PBEsol gives Ag2 Ge1 Se8 Si1 Sn2 (C2, monoclinic) an average bond length from Si to its 4 closest atoms of 2.286 angstrom and an average bond length from Ge to its 4 closest atoms of 2.380 angstrom.

HSE06 gives Ge5 O28 Si3 Y8 (P1, triclinic) an average bond length from Si to its 4 closest atoms of 1.639 angstrom.

PBEsol predicts that Cu4Zn2SiGeSe8 (Amm2) has an average bond length from Si to its 4 closest atoms of 2.327 angstrom.

r²SCAN predicts that Li2SiGe3As6 (P1) has an average bond length from Si to its 4 closest atoms of 2.373 angstrom.

HSE06 predicts that Sr4SiGeO8 (F222) has an average bond length from Si to its 4 closest atoms of 1.649 angstrom.

HSE06 gives Ge1 Hf1 Ni2 Si1 Ti1 (Cm, monoclinic) an average bond length from Si to its 4 closest atoms of 2.435 angstrom and an average bond length from Ge to its 4 closest atoms of 2.475 angstrom.

r²SCAN gives Ge1 O4 Si1 (C2, monoclinic) an average bond length from Si to its 4 closest atoms of 1.618 angstrom and an average bond length from Ge to its 4 closest atoms of 1.732 angstrom.

HSE06 gives N8 Si3 Sn3 (Pm, monoclinic) an average bond length from Si to its 4 closest atoms of 1.771 angstrom and an average bond length from Sn to its 4 closest atoms of 2.002 angstrom.

PBEsol predicts that Ag2 As6 Si3 Sn1 (P1, triclinic) has an average bond length from Si to its 4 closest atoms of 2.398 angstrom.

r²SCAN predicts that C7 Ge5 Hf1 Si1 (Cm, monoclinic) has an average bond length from Si to its 4 closest atoms of 1.918 angstrom and an average bond length from Ge to its 4 closest atoms of 1.989 angstrom.

r²SCAN gives Ge7 Si1 (Cm, monoclinic) an average bond length from Si to its 4 closest atoms of 2.416 angstrom and an average bond length from Ge to its 4 closest atoms of 2.445 angstrom.

r²SCAN predicts that C4 Ge1 Si4 Sn1 (Cm, monoclinic) has an average bond length from Si to its 4 closest atoms of 2.019 angstrom and an average bond length from C to its 4 closest atoms of 1.989 angstrom.

HSE06 gives C3 Ga1 N1 Si3 (Pm, monoclinic) an average bond length from Si to its 4 closest atoms of 1.865 angstrom.

HSE06 predicts that As2 Ge1 Mg2 P2 Si1 (C2, monoclinic) has an average bond length from Si to its 4 closest atoms of 2.300 angstrom and an average bond length from Ge to its 4 closest atoms of 2.382 angstrom.

HSE06 predicts that Ge2 Mg4 N8 Si1 Sn1 (C2, monoclinic) has an average bond length from Si to its 4 closest atoms of 1.775 angstrom and an average bond length from Sn to its 4 closest atoms of 2.027 angstrom.

r²SCAN gives C6 Ge2 Si1 Sn1 (Cm, monoclinic) an average bond length from Si to its 4 closest atoms of 1.875 angstrom and an average bond length from Sn to its 4 closest atoms of 2.171 angstrom.